## In2BiSbS6 (Pmn21, no. 31)
PBEsol results
lowest optical phonon at the zone centre (negative if imaginary): 21.27 cm⁻¹

## CsCaH2F (P4/mmm, no. 123)
PBEsol results
electron effective mass: 0.43 m_e